## the reaction PhEt* + O* → cyclo[C(CHCH3)CHCHCHCHCH]* + OH* on Ru(10-11), PhEt: ethylbenzene
harmonic transition-state theory on optB88-vdW//rev-vdW-DF2 results
remark: the same calculation in rev-vdW-DF2 missed its lab check on barriers
log10 of the forward rate constant in s⁻¹ (200 °C, per site at unit coverages): 0.4
log10 of the forward rate constant in s⁻¹ (300 °C, per site at unit coverages): 2.7
log10 of the forward rate constant in s⁻¹ (400 °C, per site at unit coverages): 4.3
log10 of the backward rate constant in s⁻¹ (300 °C, per site at unit coverages): 1.9

## surface reaction NH$_{3}$_ads → NH$_{2}$_ads + H_ads on Mo(110) with 1.7 × 10¹⁴ cm⁻² of preadsorbed C$_{6}$H$_{6}$, slab area 1.75 × 10⁻¹⁴ cm² per cell
harmonic transition-state theory on rev-vdW-DF2 results
remark: this method missed its lab check on clean surfaces' barriers
log10 of the forward rate constant in s⁻¹ (200 °C): 7.0
log10 of the forward rate constant in s⁻¹ (300 °C): 7.9
log10 of the forward rate constant in s⁻¹ (400 °C): 8.6
log10 of the backward rate constant in s⁻¹ (300 °C, per site at unit coverages): -1.2

## bond scission in Mo(NH)Cl$_{4}$* to give MoCl$_{4}$* and NH* on a β-Mo$_{2}$N(001) slab terminated by Mo and N atoms
harmonic transition-state theory on rev-vdW-DF2 results
remark: this method missed its lab check on barriers
log10 of the forward rate constant in s⁻¹ (200 °C): 2.1
log10 of the forward rate constant in s⁻¹ (300 °C): 4.1
log10 of the forward rate constant in s⁻¹ (400 °C): 5.6
log10 of the backward rate constant in s⁻¹ (300 °C, per site at unit coverages): -0.8

## the reaction CHC(C)O* → CCO* + CH* on Rh(211) precovered with 16.9 O per nm², 1.07 nm² cell
harmonic transition-state theory on RPBE//rev-vdW-DF2 results
remark: the surface itself rearranges; the layer rearranges into a higher form than its reference, and a lower one may exist; an adsorbed state may be short-lived; the layer has a lower arrangement that the search missed; may include a further rebuilding of the surface; the layer is metastable
log10 of the forward rate constant in s⁻¹ (200 °C): 3.5
log10 of the forward rate constant in s⁻¹ (300 °C): 5.4
log10 of the forward rate constant in s⁻¹ (400 °C): 6.7

## SiI$_{3}$N(CH$_{3}$)$_{2}$* → N(CH$_{3}$)$_{2}$* + SiI$_{3}$* on TiSi$_{2}$(021) (C49, Si-term., a < c < b)
harmonic transition-state theory on rev-vdW-DF2 results
remark: this method missed its lab check on barriers; only an estimate, as no saddle converged
log10 of the forward rate constant in s⁻¹ (200 °C): -0.9
log10 of the forward rate constant in s⁻¹ (300 °C): 1.5
log10 of the forward rate constant in s⁻¹ (400 °C): 3.2
log10 of the reaction probability per collision from the gas (300 °C): -9.6

## CH$_{3}$CH$_{2}$CH$_{2}$C* dissociation to CH$_{2}$CH$_{2}$CH$_{2}$C* + H* at the (111) surface of iridium
harmonic transition-state theory on optB88-vdW//rev-vdW-DF2 results
remark: the same calculation in rev-vdW-DF2 missed its lab check on barriers
log10 of the forward rate constant in s⁻¹ (200 °C): 5.0
log10 of the forward rate constant in s⁻¹ (300 °C): 6.2
log10 of the forward rate constant in s⁻¹ (400 °C): 7.1
log10 of the backward rate constant in s⁻¹ (300 °C, per site at unit coverages): 6.5

## the reaction SiH4* + F* → SiH3* + HF* on Si-terminated NbSi2(10-12)
harmonic transition-state theory on optB88-vdW//rev-vdW-DF2 results
remark: the same calculation in rev-vdW-DF2 missed its lab check on barriers
log10 of the forward rate constant in s⁻¹ (200 °C, per site at unit coverages): -3.2
log10 of the forward rate constant in s⁻¹ (300 °C, per site at unit coverages): -0.3
log10 of the forward rate constant in s⁻¹ (400 °C, per site at unit coverages): 1.8
log10 of the backward rate constant in s⁻¹ (300 °C, per site at unit coverages): 6.5

## reaction CH$_{3}$CO* + O* → CH$_{2}$CO* + OH* on the W(110) surface
harmonic transition-state theory on rev-vdW-DF2 results
remark: this method missed its lab check on barriers
log10 of the forward rate constant in s⁻¹ (200 °C, per site at unit coverages): -2.1
log10 of the forward rate constant in s⁻¹ (300 °C, per site at unit coverages): 0.4
log10 of the forward rate constant in s⁻¹ (400 °C, per site at unit coverages): 2.2
log10 of the backward rate constant in s⁻¹ (300 °C, per site at unit coverages): 10.0

## reaction Sc(C2H4)Cp2* → ScCp2* + C2H4* on Al/Sc-terminated Al3Sc(111)
harmonic transition-state theory on rev-vdW-DF2 results
remark: this method missed its lab check on barriers; an earlier saddle may be higher; no saddle was found on the path
log10 of the forward rate constant in s⁻¹ (200 °C): 11.2
log10 of the forward rate constant in s⁻¹ (300 °C): 11.6
log10 of the forward rate constant in s⁻¹ (400 °C): 11.8
log10 of the backward rate constant in s⁻¹ (300 °C, per site at unit coverages): 8.0